DFT results

- amorphous indium zinc oxide with an atomic In:Zn ratio of 1:2, O atom (bonded to 3 In; 3.34 Å from the defect) at an O vacancy holding two H (charge 0; as two H on metals; the missing O was bonded to 2 In and 2 Zn; nearest metals In at 2.1 Å, Zn at 2.2 Å, Zn at 2.4 Å, In at 2.8 Å and Zn at 3.0 Å): HSE06 on r2SCAN geometries (remark: such values missed their lab check; a learned potential made the glass; includes a lasting rearrangement of the glass) ¹⁷O quadrupole coupling constant (C_Q) 5.43 MHz
- amorphous In-Zn oxide (In:Zn = 2:1), O atom (neighbours Zn at 2.05 Å (which has 4 O), In at 2.09 Å (5 O), In at 2.22 Å (6 O), In at 2.22 Å (6 O); 3.5 Å from the defect) at an O vacancy holding one H (charge -1; as H on metal; the missing O was bonded to 2 In and 1 Zn; nearest metals In at 1.4 Å, In at 2.0 Å, Zn at 3.1 Å, Zn at 3.2 Å and In at 3.7 Å): HSE06 on r2SCAN geometries (remark: such values missed their lab check; a learned potential made the glass; metals trap two of the electrons, and in HSE06 such forms are almost never as stable as charge +1; includes a lasting rearrangement of the glass) ¹⁷O quadrupole coupling constant (C_Q) -2.44 MHz, asymmetry parameter of the nuclear quadrupole interaction 0.63
- amorphous indium gallium oxide with an atomic In:Ga ratio of 1:1, O atom (bonded to 3 In and 1 Ga; 3.97 Å from the defect) at an O vacancy (charge +2; the missing O was bonded to 2 In and 1 Ga; nearest metals In at 2.1 Å, In at 2.7 Å, Ga at 3.0 Å, Ga at 3.0 Å and Ga at 3.2 Å): LAK on r2SCAN geometries (remark: such values missed their lab check; a learned potential made the glass; includes a lasting rearrangement of the glass) ¹⁷O quadrupole coupling constant (C_Q) 1.56 MHz
- amorphous indium gallium oxide with an atomic In:Ga ratio of 1:5, O atom (bonded to 1 In and 2 Ga; 1.70 Å from the defect) at interstitial H (charge +1; as a hydroxyl; nearest metals Ga at 2.4 Å, In at 2.6 Å, Ga at 2.7 Å, Ga at 2.9 Å and Ga at 3.0 Å): LAK on r2SCAN geometries (remark: such values missed their lab check; a learned potential made the glass) ¹⁷O quadrupole coupling constant (C_Q) -3.39 MHz
- amorphous indium gallium oxide with an atomic In:Ga ratio of 2:1, O atom (bonded to 4 In; 3.87 Å from the defect) at interstitial H (charge +1; as a hydroxyl; nearest metals In at 2.5 Å, In at 2.6 Å, In at 2.8 Å, Ga at 2.8 Å and In at 3.1 Å): DFT (r2SCAN) (remark: such values missed their lab check; a learned potential made the glass) ¹⁷O quadrupole coupling constant (C_Q) -2.80 MHz, asymmetry parameter of the nuclear quadrupole interaction 0.36
- amorphous indium gallium oxide with an atomic In:Ga ratio of 1:2, O atom (bonded to 1 In and 2 Ga at 1.83 to 2.12 Å) (the lower in coupling of 2 such), quenched, defect-free, sample ID 8: HSE06 on r2SCAN geometries (remark: such values missed their lab check; a learned potential made the glass) ¹⁷O quadrupole coupling constant (C_Q) 5.91 MHz
- amorphous Ga-Zn oxide (Ga:Zn = 5:1), O atom (bonded to 1 Ga and 2 Zn; 3.90 Å from the defect) at interstitial H (charge +1; as a hydroxyl; nearest metals Ga at 2.3 Å, Ga at 2.5 Å, Zn at 2.6 Å, Ga at 2.6 Å and Zn at 3.1 Å): DFT (r2SCAN) (remark: such values missed their lab check; a learned potential made the glass) ¹⁷O quadrupole coupling constant (C_Q) 4.77 MHz, asymmetry parameter of the nuclear quadrupole interaction 0.57
- amorphous phase of In-Ga-Zn-O with 5:1:6 cation stoichiometry, O atom (of a hydroxyl; neighbours In at 2.14 Å (which has 5 O), In at 2.18 Å (6 O), In at 2.59 Å (6 O); H at 1.003 Å; 1.0 Å from the defect) at interstitial H (charge -1; as a hydroxyl; nearest metals In at 2.6 Å, In at 2.6 Å, In at 2.6 Å, Ga at 2.7 Å and Zn at 2.9 Å): DFT (r2SCAN) (remark: such values missed their lab check; a learned potential made the glass; it may ionize in a larger cell; metals trap two of the electrons, and in HSE06 such forms are almost never as stable as charge +1; includes a lasting rearrangement of the glass; the sign means little, as η is near 1) ¹⁷O quadrupole coupling constant (C_Q) -3.75 MHz, asymmetry parameter of the nuclear quadrupole interaction 0.91
- amorphous phase of In-Ga-Zn-O with 10:1:1 cation stoichiometry, O atom (bonded to 1 In, 1 Ga and 1 Zn; to 3 In and 1 Zn without the defect; 2.58 Å from the defect) at an O vacancy (charge +2; the missing O was bonded to 2 In and 1 Ga; nearest metals Ga at 1.3 Å, In at 2.4 Å, In at 2.5 Å, Zn at 2.9 Å and In at 3.3 Å): LAK on r2SCAN geometries (remark: such values missed their lab check; a learned potential made the glass; includes a lasting rearrangement of the glass) ¹⁷O quadrupole coupling constant (C_Q) 5.50 MHz
- amorphous gallium zinc oxide with an atomic Ga:Zn ratio of 1:2, O atom (bonded to 1 Ga and 2 Zn; 3.82 Å from the defect) at an O vacancy (charge +2; the missing O was bonded to 1 Ga and 3 Zn; nearest metals Zn at 2.3 Å, Zn at 2.4 Å, Zn at 2.7 Å, Ga at 3.0 Å and Ga at 3.5 Å): HSE06 on r2SCAN geometries (remark: such values missed their lab check; a learned potential made the glass) ¹⁷O quadrupole coupling constant (C_Q) 5.63 MHz
- amorphous indium zinc oxide with an atomic In:Zn ratio of 1:3, O atom (bonded to 2 In and 2 Zn; 3.60 Å from the defect) at an O vacancy with one H 2.1 Å away (charge -1; as H on metal; the missing O was bonded to 2 In and 2 Zn; the metals nearest to the vacant site are Zn at 1.7 Å, In at 2.0 Å, Zn at 2.3 Å, In at 2.6 Å and Zn at 2.6 Å): HSE06 on r2SCAN geometries (remark: such values missed their lab check; a learned potential made the glass; it may ionize in a larger cell; metals trap two of the electrons, and in HSE06 such forms are almost never as stable as charge +1; the sign means little, as η is near 1) ¹⁷O quadrupole coupling constant (C_Q) -2.47 MHz
- amorphous phase of In-Ga-Zn-O with 4:1:1 cation stoichiometry, O atom (bonded to 2 In, 1 Ga and 1 Zn; 2.48 Å from the defect) at interstitial H (charge -1; as H on metal; nearest metals In at 1.8 Å, Zn at 2.0 Å, In at 2.6 Å, Ga at 3.0 Å and Ga at 3.2 Å): HSE06 on r2SCAN geometries (remark: such values missed their lab check; a learned potential made the glass; usually not the lowest form at this charge) ¹⁷O quadrupole coupling constant (C_Q) -3.23 MHz
- amorphous phase of In-Ga-Zn-O with 2:1:1 cation stoichiometry, O atom (bonded to 3 In; 2.89 Å from the defect) at an O vacancy holding one H (charge -1; as H on metal; the missing O was bonded to 1 In, 1 Ga and 1 Zn; nearest metals Ga at 1.5 Å, In at 1.8 Å, Zn at 2.1 Å, In at 3.6 Å and In at 3.6 Å): DFT (r2SCAN) (remark: such values missed their lab check; a learned potential made the glass; it may ionize in a larger cell; metals trap two of the electrons, and in HSE06 such forms are almost never as stable as charge +1) ¹⁷O quadrupole coupling constant (C_Q) 4.61 MHz, asymmetry parameter of the nuclear quadrupole interaction 0.09
- amorphous phase of In-Ga-Zn-O with 1:4:1 cation stoichiometry, O atom (bonded to 3 Ga; 2.82 Å from the defect) at an O vacancy (charge 0; the missing O was bonded to 1 In and 2 Ga; nearest metals In at 1.2 Å, Ga at 1.6 Å, Ga at 3.2 Å, Ga at 3.3 Å and Ga at 3.4 Å): LAK on r2SCAN geometries (remark: such values missed their lab check; a learned potential made the glass; includes a lasting rearrangement of the glass) ¹⁷O quadrupole coupling constant (C_Q) 5.48 MHz
- amorphous Ga-Zn oxide (Ga:Zn = 2:1), O atom (bonded to 2 Ga and 1 Zn; 3.17 Å from the defect) at interstitial H (charge -1; as H on metal; nearest metals Ga at 1.6 Å, Zn at 1.9 Å, Ga at 3.0 Å, Ga at 3.3 Å and Ga at 3.6 Å): LAK on r2SCAN geometries (remark: such values missed their lab check; a learned potential made the glass; usually not the lowest form at this charge; includes a lasting rearrangement of the glass) ¹⁷O quadrupole coupling constant (C_Q) 4.36 MHz
- amorphous phase of In-Ga-Zn-O with 1:1:4 cation stoichiometry, O atom (bonded to 1 In, 1 Ga and 2 Zn; 3.95 Å from the defect) at interstitial H (charge -1; as a hydroxyl; nearest metals Zn at 2.3 Å, Zn at 2.5 Å, Zn at 2.5 Å, Zn at 2.6 Å and Zn at 2.9 Å): HSE06 on r2SCAN geometries (remark: such values missed their lab check; a learned potential made the glass; metals trap two of the electrons, and in HSE06 such forms are almost never as stable as charge +1; includes a lasting rearrangement of the glass) ¹⁷O quadrupole coupling constant (C_Q) 2.10 MHz
- amorphous phase of In-Ga-Zn-O with 1:2:1 cation stoichiometry, O atom (bonded to 3 In; 3.09 Å from the defect) at interstitial H (charge -1; as a hydroxyl; nearest metals Zn at 2.3 Å, Ga at 2.6 Å, In at 2.7 Å, In at 2.7 Å and In at 2.8 Å): HSE06 on r2SCAN geometries (remark: such values missed their lab check; a learned potential made the glass; metals trap two of the electrons, and in HSE06 such forms are almost never as stable as charge +1; includes a lasting rearrangement of the glass) ¹⁷O quadrupole coupling constant (C_Q) 4.88 MHz
- amorphous phase of In-Ga-Zn-O with 3:2:1 cation stoichiometry, O atom (bonded to 2 In, 1 Ga and 1 Zn; 3.01 Å from the defect) at an O vacancy holding one H (charge -1; as H on metal; the missing O was bonded to 2 In and 1 Ga; nearest metals Ga at 1.7 Å, In at 1.8 Å, In at 2.2 Å, Ga at 3.1 Å and Ga at 3.4 Å): DFT (r2SCAN) (remark: such values missed their lab check; a learned potential made the glass; it may ionize in a larger cell; metals trap two of the electrons, and in HSE06 such forms are almost never as stable as charge +1) ¹⁷O quadrupole coupling constant (C_Q) -2.72 MHz, asymmetry parameter of the nuclear quadrupole interaction 0.62
- amorphous Ga2O3 (a-Ga2O3), O atom (bonded to 3 Ga; 2.56 Å from the defect) at an O vacancy holding two H (charge +2; as one H on metal and a hydroxyl; the missing O was bonded to 3 Ga; nearest metals Ga at 1.9 Å, Ga at 2.3 Å, Ga at 2.5 Å, Ga at 2.7 Å and Ga at 2.9 Å): LAK on r2SCAN geometries (remark: such values missed their lab check; a learned potential made the glass) ¹⁷O quadrupole coupling constant (C_Q) 4.80 MHz
- amorphous gallium zinc oxide with an atomic Ga:Zn ratio of 1:5, O atom (bonded to 4 Zn at 1.94 to 2.23 Å), quenched, defect-free, sample ID 6: HSE06 on r2SCAN geometries (remark: such values missed their lab check; a learned potential made the glass) ¹⁷O quadrupole coupling constant (C_Q) -1.54 MHz
- amorphous indium zinc oxide with an atomic In:Zn ratio of 1:5, O atom (bonded to 5 Zn; to 4 Zn without the defect; 2.98 Å from the defect) at an O vacancy (charge +2; the missing O was bonded to 4 Zn; nearest metals Zn at 2.1 Å, Zn at 2.4 Å, Zn at 2.5 Å, Zn at 3.1 Å and Zn at 3.2 Å): LAK on r2SCAN geometries (remark: such values missed their lab check; a learned potential made the glass; includes a lasting rearrangement of the glass) ¹⁷O quadrupole coupling constant (C_Q) -1.23 MHz
- amorphous In-Ga-Zn oxide (In:Ga:Zn = 2:1:3), O atom (bonded to 2 In and 2 Zn; 3.05 Å from the defect) at an O vacancy holding one H (charge +1; as H on metal; the missing O was bonded to 4 In; nearest metals In at 2.1 Å, In at 2.2 Å, In at 2.4 Å, In at 2.7 Å and Zn at 3.0 Å): DFT (r2SCAN) (remark: such values missed their lab check; a learned potential made the glass; the sign means little, as η is near 1) ¹⁷O quadrupole coupling constant (C_Q) 2.56 MHz, asymmetry parameter of the nuclear quadrupole interaction 0.92
- amorphous phase of In-Ga-Zn-O with 3:1:1 cation stoichiometry, O atom (bonded to 4 In; 3.23 Å from the defect) at an O vacancy with one H 2.9 Å away (charge -1; as H on metal; the missing O was bonded to 2 In, 1 Ga and 1 Zn; the metals nearest to the vacant site are Ga at 1.4 Å, In at 2.0 Å, In at 2.2 Å, Zn at 2.4 Å and Ga at 3.2 Å): DFT (r2SCAN) (remark: such values missed their lab check; a learned potential made the glass; the structure isn't a minimum in HSE06; it may ionize in a larger cell; metals trap two of the electrons, and in HSE06 such forms are almost never as stable as charge +1) ¹⁷O quadrupole coupling constant (C_Q) -2.55 MHz, asymmetry parameter of the nuclear quadrupole interaction 0.58
- amorphous phase of In-Ga-Zn-O with 1:1:2 cation stoichiometry, O atom (bonded to 4 In; 2.95 Å from the defect) at an O vacancy with one H 4.3 Å away (charge -1; as H on metal; the missing O was bonded to 2 In and 2 Zn; the metals nearest to the vacant site are In at 1.7 Å, Zn at 1.9 Å, Zn at 2.0 Å, Zn at 2.6 Å and Zn at 3.3 Å): DFT (r2SCAN) (remark: such values missed their lab check; a learned potential made the glass; it may ionize in a larger cell; metals trap two of the electrons, and in HSE06 such forms are almost never as stable as charge +1; includes a lasting rearrangement of the glass; the sign means little, as η is near 1) ¹⁷O quadrupole coupling constant (C_Q) -1.58 MHz, asymmetry parameter of the nuclear quadrupole interaction 0.93
- amorphous In-Ga oxide (In:Ga = 3:1), O atom (bonded to 3 In and 1 Ga; 3.88 Å from the defect) at interstitial H (charge -1; as H on metal; nearest metals In at 1.8 Å, In at 1.9 Å, Ga at 2.8 Å, In at 3.1 Å and In at 3.4 Å): HSE06 on r2SCAN geometries (remark: such values missed their lab check; a learned potential made the glass; usually not the lowest form at this charge) ¹⁷O quadrupole coupling constant (C_Q) -2.46 MHz
- amorphous phase of In-Ga-Zn-O with 2:1:2 cation stoichiometry, O atom (bonded to 1 Ga and 2 Zn at 1.80 to 1.98 Å), quenched, defect-free, sample ID 6: HSE06 on r2SCAN geometries (remark: such values missed their lab check; a learned potential made the glass) ¹⁷O quadrupole coupling constant (C_Q) 5.35 MHz
- amorphous InGaZnO4 generated with a cooling rate of 270 K/ps, O atom (bonded to 2 In and 2 Ga; 2.66 Å from the defect) at an O vacancy with one H 4.6 Å away (charge +1; as H on metal; the missing O was bonded to 1 In and 3 Zn; the metals nearest to the vacant site are Zn at 1.9 Å, Zn at 2.3 Å, In at 2.6 Å, Zn at 2.9 Å and Ga at 3.2 Å): LAK on r2SCAN geometries (remark: such values missed their lab check; a learned potential made the glass; includes a lasting rearrangement of the glass) ¹⁷O quadrupole coupling constant (C_Q) 3.58 MHz
- amorphous In-Ga-Zn oxide (In:Ga:Zn = 1:3:2), O atom (bonded to 1 In, 2 Ga and 1 Zn; 2.70 Å from the defect) at interstitial H (charge -1; as a hydroxyl; nearest metals Zn at 2.4 Å, Ga at 2.4 Å, In at 2.7 Å, Zn at 2.8 Å and Zn at 2.8 Å): HSE06 on r2SCAN geometries (remark: such values missed their lab check; a learned potential made the glass; metals trap two of the electrons, and in HSE06 such forms are almost never as stable as charge +1; the sign means little, as η is near 1) ¹⁷O quadrupole coupling constant (C_Q) 2.67 MHz